With r²SCAN+rVV10, we obtain for TaNi2TeSe in Pnma a states at the Fermi level per eV per atom of its element (Ni 3d) of 0.63, a states at the Fermi level per eV per atom of its element (Ta 5d) of 0.59, a states at the Fermi level per eV per atom of its element (Te 5s) of 0.009, a states at the Fermi level per eV per atom of its element (Te 5p) of 0.35 and a states at the Fermi level per eV per atom of its element (Se 4p) of 0.24. With r²SCAN, we obtain for HfZrMoNi in F-43m a colour CIELAB (L*) of 79, a colour CIELAB (a*) of 1, a colour CIELAB (b*) of 5 and a colour CIELAB (C*) of 5. With r²SCAN+U, we obtain for MgFe3(PO4)3 in P1 an elastic constant (C44) of 13.2 GPa, an elastic constant (C55) of 15.9 GPa, an elastic constant (C66) of 27.0 GPa, an elastic constant (C14) of -14.4 GPa, an elastic constant (C15) of 1.4 GPa and an elastic constant (C16) of 2.4 GPa. Calculations on Ti3Ru in Immm with r²SCAN yield a field gradient Vzz (Ru) of 4.63 ×10²¹ V/m², a field gradient's asymmetry (Ru) of 0.76, a quadrupole coupling size (Ru) of 51.5 MHz and a highest NQR line (Ru) of 14.2 MHz. Calculations on C12H14CuN4O4 in P21 with r²SCAN+rVV10 yield a mean Bader charge (Cu) of 1.16 e, a mean Bader charge (C) of 0.65 e, a mean Bader charge (O) of -1.25 e, a mean Bader charge (N) of -1.31 e and a mean Bader charge (H) of 0.09 e. Calculations on Ag6SbAsS6 in R3 with r²SCAN+SOC yield a valence spin splitting of 0.00 meV, a conduction spin splitting of 4 meV and a conduction spin splitting coefficient α of 0.21 eV Å. With r²SCAN, we obtain for Ra3CdTa2O9 in P-3m1 a hole mass (in the ab plane) of 2.0 m_e and a hole mass (along c) of 2.3 m_e. Calculations on ScGaO3 in Pnma with r²SCAN yield a bulk modulus of 209 GPa.